At the HISS + transition-state theory with a kT/h prefactor level, an O vacancy near the SiO<sub>2</sub>/Si<sub>0.75</sub>Ge<sub>0.25</sub>(001) interface, with Si<sub>0.75</sub>Ge<sub>0.25</sub> strained to Si (5.7 Å into the amorphous SiO2 from interface 1, total charge 0, reaction: Si-Si + HCl → Si-Cl + H-Si) (remark: one path at one site in one model; an end point may not be fully relaxed; may include a change elsewhere in the stack; more than one step, with one saddle converged; not checked against measurements) shows a decadic logarithm of the ZPVE-corrected rate constant of the reverse reaction in s⁻¹ at 125 °C of -25.4 and a decadic logarithm of the ZPVE-corrected rate constant of the reverse reaction in s⁻¹ at 400 °C of -9.5.
According to RPBE + transition-state theory with a kT/h prefactor, an In dangling bond (backed by two As and one O) near the interface of HfO2 on In-terminated InAs(001) (0.3 Å into the InAs from interface 1, the upper cation-terminated (001) face of InAs against HfO2, total charge 0, reaction: In• + NH3 → In-NH2 + H) (remark: one path at one site in one model; the released atom ends up bonded, not free; not checked against measurements) has a decadic logarithm of the ZPVE-corrected rate constant of the reverse reaction in s⁻¹ at 125 °C of 3.3 and a decadic logarithm of the ZPVE-corrected rate constant of the reverse reaction in s⁻¹ at 400 °C of 7.4.
At the r2SCAN + transition-state theory with a kT/h prefactor level, an unsaturated Ge bond with Ge_2Si back-bonds near the SiO<sub>2</sub>/Si<sub>0.25</sub>Ge<sub>0.75</sub>(001) interface, Si<sub>0.25</sub>Ge<sub>0.75</sub> being strain-free (0.5 Å into the Si0.25Ge0.75 from interface 2, total charge 0, reaction: Ge-H + HF → Ge-F + H2) (remark: one path at one site in one model; the products have a lower arrangement; not checked against measurements) shows a decadic logarithm of the ZPVE-corrected rate constant of the reverse reaction in s⁻¹ at 125 °C of 0.3 and a decadic logarithm of the ZPVE-corrected rate constant of the reverse reaction in s⁻¹ at 400 °C of 5.7.
According to HSE06 + transition-state theory with a kT/h prefactor, a near-interface O vacancy in a-SiO<sub>2</sub>/β-Ga<sub>2</sub>O<sub>3</sub>(-201) (0.9 Å into the β-Ga2O3 from interface 2, total charge +1, reaction: H in the O vacancy → the vacancy + H on a nearby anion) (remark: one path at one site in one model; the products have a lower arrangement; not checked against measurements) has a decadic logarithm of the ZPVE-corrected rate constant of the reverse reaction in s⁻¹ at 125 °C of 8.7 and a decadic logarithm of the ZPVE-corrected rate constant of the reverse reaction in s⁻¹ at 400 °C of 10.7.
According to HISS + transition-state theory with a kT/h prefactor, a Si dangling bond (backed by three Si, a model of the Pb1 centre) near the interface of SiO2 on Si(001) (0.6 Å into the Si from interface 2, total charge 0, reaction: Si-H + H2S → Si-SH + H2) (remark: one path at one site in one model; not checked against measurements) has a decadic logarithm of the ZPVE-corrected rate constant of the reverse reaction in s⁻¹ at 125 °C of -13.4 and a decadic logarithm of the ZPVE-corrected rate constant of the reverse reaction in s⁻¹ at 400 °C of -2.4.
According to r2SCAN + transition-state theory with a kT/h prefactor, O vacancy near the amorphous ZrO<sub>2</sub>/amorphous Al<sub>2</sub>O<sub>3</sub> interface (0.9 Å into the amorphous Al2O3 from interface 1, total charge +2, reaction: H in the O vacancy + H on a nearby anion → the vacancy + H2) (remark: one path at one site in one model; the products have a lower arrangement; not checked against measurements) has a decadic logarithm of the ZPVE-corrected rate constant of the reverse reaction in s⁻¹ at 125 °C of 5.2 and a decadic logarithm of the ZPVE-corrected rate constant of the reverse reaction in s⁻¹ at 400 °C of 8.6.
According to r2SCAN + transition-state theory with a kT/h prefactor, a hollow-site C adatom dangling bond backed by three Si near the SiO<sub>2</sub>/4H-SiC interface on the polar faces (model 3) (0.5 Å into the amorphous SiO2 from interface 1, the Si face, (0001), of 4H-SiC against SiO2, total charge 0, reaction: C• + H2 → C-H + H) (remark: one path at one site in one model; the products have a lower arrangement; the same calculation in HSE06 missed its lab check) has a decadic logarithm of the ZPVE-corrected rate constant of the reverse reaction in s⁻¹ at 125 °C of 9.0 and a decadic logarithm of the ZPVE-corrected rate constant of the reverse reaction in s⁻¹ at 400 °C of 10.8.